DFT results

r2SCAN+rVV10 gives the etch step (*Si)GeHCl2 + HF(g) → *SiH + GeHCl2F(g) (HF breaking the last Ge-Si back bond) on hydrogen-terminated silicon (111) with one Si-H bond per top-layer atom (1.15 nm² cell) a dipole change Δμ per cell along the outward surface normal (TS minus starting surface) of -0.11 e Å, a net charge on the reacting Si atom at the transition state from Hirshfeld population analysis of 0.01 e, a net charge on the reacting Ge atom at the transition state from Hirshfeld population analysis of 0.38 e, a net charge on the reacting F atom at the transition state from Hirshfeld population analysis of -0.19 e, a net charge on the reacting H atom at the transition state from Hirshfeld population analysis of 0.02 e and a change in supercell dipole along the outward surface normal, from the pre-reaction surface to the post-reaction surface free of gaseous products of 0.31 e Å. r2SCAN+rVV10 gives the etch step (*Si)GeH3 + *Si-H → *Si + *Si + GeH4(g) (GeH4 leaving, with a neighbour's H; once the site has reacted with 2 H2) on dimerized Si0.5Ge0.5(100)-(2×1) with all dimer atoms singly capped by hydrogen (at the Ge that starts bonded to H at 1.53, H at 1.53, H at 1.54 and Si at 2.39 Å, whose 2.39 Å bond breaks, 1.22 nm² cell) (remark: may include the relief of strain in an etched pit; one random arrangement of the alloy) a change in supercell dipole along the outward surface normal, from the pre-reaction surface to the post-reaction surface free of gaseous products of -0.02 e Å. r2SCAN+rVV10 gives the etch step (*N)SiF3 + MeOH(g) → *NH + SiF3(OCH3)(g) (MeOH breaking the last Si-N back bond; once the site has reacted with 2 HF; the site also has a dative bond) on NH2/NH-terminated β-Si3N4(0001) (6.0 NH2/nm², 6.0 NH/nm²) (1.50 nm² cell) (remark: the reference surface relaxed to a lower form) a change in supercell dipole along the outward surface normal, from the pre-reaction surface to the post-reaction surface free of gaseous products of 0.58 e Å. r2SCAN+rVV10 gives the etch step (*O)3Si(OH) + HF(g) + HF(g) → (*O)2SiF(OH) + *OH + HF(g) (HF breaking the Si-O back bond, with a second HF as the proton's relay) on a-SiO2 (1.4 free OH nm⁻²) (at the Si that starts bonded to O at 1.62, O at 1.64, O at 1.64 and O at 1.66 Å, whose 1.66 Å bond breaks, 1.45 nm² cell) (remark: one patch of a glass that a learned potential made; one site of one small amorphous model; other bonds change too; the surface is metastable, as it has a lower form) a dipole change Δμ per cell along the outward surface normal (TS minus starting surface) of -0.34 e Å, a highest occupied eigenvalue of the reacted slab, referenced to the vacuum level, with no gas-phase products present of -7.68 eV, a bottom of the slab's unoccupied states relative to vacuum at the end of the step, with any evolved gas removed of -1.68 eV and a change in supercell dipole along the outward surface normal, from the pre-reaction surface to the post-reaction surface free of gaseous products of 0.25 e Å. r2SCAN+rVV10 gives the reaction AsH2C(CH3)3(g) → AsHC(CH3)3* + H* (dissociative adsorption; AsHC(CH3)3 goes to the In atom and H to the P atom) at two top atoms that surface each other across a trough (bare In and bare P) on clean InP(110) (1.47 nm² cell) an outward dipole change Δμ per cell (TS − initial surface) of 0.38 e Å and a change in the cell's outward dipole (with the products adsorbed, from the surface before the step) of 0.13 e Å. r2SCAN+rVV10 gives a neutral Sn atom on Si's site in Si(001)-(2×1):H (2.36 nm² cell) a change in the cell's outward dipole (with Sn in the top atomic layer, from the slab with Sn in the ninth atomic layer) of 0.01 e Å, a change in the cell's outward dipole (with Sn in the second atomic layer, from the slab with Sn in the ninth atomic layer) of 0.01 e Å, a change in the cell's outward dipole (with Sn in the third atomic layer (between the dimer rows), from the slab with Sn in the ninth atomic layer) of 0.02 e Å, a change in the cell's outward dipole (with Sn in the third atomic layer (under a dimer row), from the slab with Sn in the ninth atomic layer) of -0.01 e Å, a change in the cell's outward dipole (with Sn in the fourth atomic layer (between the dimer rows), from the slab with Sn in the ninth atomic layer) of 0.01 e Å and a change in the cell's outward dipole (with Sn in the fourth atomic layer (under a dimer row), from the slab with Sn in the ninth atomic layer) of 0.00 e Å. r2SCAN+rVV10 predicts that the etch step COF2(g) → COF (on 1 O and 1 Zn) + F (on 2 Zn) (COF2 breaking its C-F bond) on ZnO(10-10) (wurtzite, P6_3mc, clean surface) (1.34 nm² cell) (remark: the saddle covers only a later part of the step) has a dipole change Δμ per cell along the outward surface normal (TS minus starting surface) of -0.31 e Å. r2SCAN+rVV10 gives the etch step (*Ge)GeF3 + H2O(g) → *GeH + GeF3(OH)(g) (H2O breaking the last Ge-Ge back bond; once the site has reacted with 2 HF) on H-terminated Ge(100)-(2×1) (one H per dimer atom) (1.28 nm² cell) a dipole change Δμ per cell along the outward surface normal (TS minus starting surface) of 0.09 e Å, a net charge on the reacting O atom at the transition state from Hirshfeld population analysis of -0.21 e and a net charge on the reacting H atom at the transition state from Hirshfeld population analysis of 0.02 e.